a free-standing (100) film of 6 cation layers cut from polar orthorhombic (Pca21) ZrO2, polar axis c, with 4 H2O taken up on each face per 26 Å² cell
functional: r2SCAN+rVV10
remark: not checked against measurements
energy measured from the monoclinic (P21/c) bulk and a reservoir of free H2O at 0 K: -248.2 meV per cation
polymorph energy of the bulk from which the slab was cut, measured from the monoclinic (P21/c) bulk: 34.8 meV per cation

HfO2 on Si(001) with a nitrided SiO2 interfacial layer, O atom (bonded to 2 Si at 1.65 to 1.66 Å with an angle of 142°; 1.7 Å from the defect's centre; 0.1 Å into the amorphous SiO2 from the Si/SiO2 interface at the channel's upper face) at a Si dangling bond (backed by two Si and one O) (charge 0; spin moment 1 μB; 0.4 Å into the Si from the Si/SiO2 interface at the channel's upper face) in a stack
functional: PBEsol ΔSCF on HSE06 geometries
remark: atoms' shifts narrowly missed their lab check; one small model of the interface; the mean of any spin-split line
O 1s core-level shift (CLS) referenced to the same atom in the defect-free cell: -0.08 eV

4H-silicon carbide, Cl_C-Va_Si complex, 4H polytype, charge +2, spin 3/2, on the hexagonal site of Si and the quasi-cubic site of C, about Cs symmetry, nucleus: Si with 4 C at 1.85 to 1.90 Å, 1.85 Å from the atom with the most spin, mean of 2 alike
functional: r2SCAN on HSE06 geometries
remark: a state with opposed spins is lower; the ground state is unsure
atomic spin population (Voronoi partitioning): 0.007 electrons

transition state of the first step of aqueous silicon–nitrogen bond cleavage by HF in the silicon nitride model compound Si(NH2)2(OH)–NHSiH3, 3 further explicit waters, etchant at 1 mol/L, associative path; at this point: Si-O forms
functional: ωB97M-V/SMD//B3LYP-D4
WBI of the Si–N bond to the leaving group: 0.77
intrinsic atomic orbital partial charge on the central silicon atom: 1.78 e
charge of the departing N atom in the intrinsic atomic orbital basis: -1.20 e
Si-O Wiberg bond order (forming bond): 0.19

wurtzite Al0.75Sc0.25N carrying Si on the cation sublattice at 8.33% site occupancy and C on the anion sublattice at 8.33% site occupancy, fully relaxed, single Al32Sc12Si4C4N44 SQS, single domain
functional: LDA
remark: the same calculation in r2SCAN+rVV10 missed its lab check
piezoelectric coefficient d33: 20.4 pm/V
piezoelectric coefficient d31: -7.2 pm/V
piezoelectric coefficient d15: -2.5 pm/V
effective piezoelectric coefficient d33,f of a clamped film along c: 11.90 pm/V

orthorhombic nickel monosilicide (Pnma), substrate-free layer, 0.77 nm thick, parallel to the (100) plane, 12 atomic planes, both sides ending in Si 0.87 Å above the adjacent Ni plane as cut, ordered H overlayer adsorbed on the upper side at 5.4 atoms nm⁻², current in the [001] direction at 300 K
functional: r²SCAN
remark: not checked against measurements
G_ball/W: 4.69 G₀/nm
conductance per unit cross-section in the ballistic limit: 0.473 ×10¹⁵ S/m²
ballistic conductance per unit area normalised by its bulk value: 0.942
fraction of bulk conductivity at the same constant scattering time: 0.332
ballistic conductance normalized to the clean-film value in the same crystallographic direction: 1.18

bcc cesium, r2SCAN-relaxed structure
functional: HSE06 + Boltzmann transport with a constant mean free path
remark: the same calculation in r2SCAN missed its lab check
apparent carrier concentration from the magnitude of the mean Hall coefficient at 295 K: 0.816 ×10²² cm⁻³
Hall-effect mobility at 295 K per nm of carrier mean free path: 2.44 cm²/Vs

gas-phase reaction InMe2(OSiMe3) → InMe2 + OSiMe3
functional: a collision-limit estimate on CCSD(T)//PBE0-D3(BJ)
remark: not checked against measurements
log₁₀ of the upper-bound high-pressure-limit rate coefficient in s⁻¹ at 200 °C: -27.3
log₁₀ of the upper-bound high-pressure-limit rate coefficient in s⁻¹ at 300 °C: -19.1
log₁₀ of the upper-bound high-pressure-limit rate coefficient in s⁻¹ at 400 °C: -13.4

amorphous oxide with a metal composition of In:Ga:Zn = 1:2:1, In atom (bonded to 5 O and 1 H; to 5 O without the defect; 1.94 Å from the defect) at an O vacancy holding one H (charge +1; as H on metal; the missing O was bonded to 1 In, 2 Ga and 1 Zn; nearest metals Zn at 1.9 Å, In at 2.0 Å, Ga at 2.4 Å, Ga at 2.9 Å and Ga at 3.2 Å)
functional: r²SCAN
remark: not checked against measurements; a learned potential made the glass; includes a lasting rearrangement of the glass; without the cell's charged background, about 0.2 eV higher per unit of positive charge; with the core hole its sign may differ
initial-state ΔBE(In 1s) vs. the In mean in the defect-free film: 0.37 eV
ΔEB(In 1s, initial state) with respect to the same site in the defect-free cell: 0.08 eV

the reaction Ti(N(CH3)2)2Cl* + AlH(CH3)2Cl* → TiH(N(CH3)2)2Cl* + Al(CH3)2Cl* on Al-terminated Al3Ti(110)
functional: harmonic transition-state theory on r2SCAN+rVV10//rev-vdW-DF2
remark: the same calculation in rev-vdW-DF2 missed its lab check on barriers; an adsorbate has partly split; only an estimate, as no saddle converged
log10 of the site-normalized backward rate constant in s⁻¹ at unit coverages, 300 °C: 8.9

Ir(111) with a quarter monolayer of O adsorbed at fcc hollows in a (2×2) pattern, surface Ir atom (bonded to 9 Ir, and to N of the adsorbate; 1.0 Å below the adsorbate-free surface's top heavy atom; one of 2 alike) beside intact adsorbed Hf(NMe2)4, θ = 0.98 nm⁻²
functional: RPBE ΔSCF on r2SCAN+rVV10 geometries
remark: its lab check passed, but had no case like this
Ir 4f7/2 core-level binding energy relative to EF (calibrated against one experimental peak): 60.46 eV
Ir 4f7/2 relative binding energy (substrate line set to zero): -0.35 eV

Ir4 cluster on Pt(111), most stable configuration found, no reaction with the surface
functional: r2SCAN+rVV10
remark: this method missed its lab check; includes a change of the slab's own moment; the program warned about an electronic state
per-atom dissociation energy of the supported cluster into isolated adatoms: 0.90 eV
detachment energy of one atom to an isolated adatom: 1.41 eV